Computed values

Compound	System	Method	Remark	e²qQ/h for ⁶⁹Ga [MHz]	Voronoi atomic spin population ρ [electrons]
GaN	defect pair of F at an interstitial site and a Ga vacancy defect, charge +1, spin 3/2, about C3v symmetry, nucleus: Ga with 4 N at 1.92 to 1.94 Å, 1.92 Å from the atom with the most spin, mean of 6 alike	DD-PBE0 on HSE06 geometries	a state with opposed spins is lower; the ground state is unsure	9.71	-0.004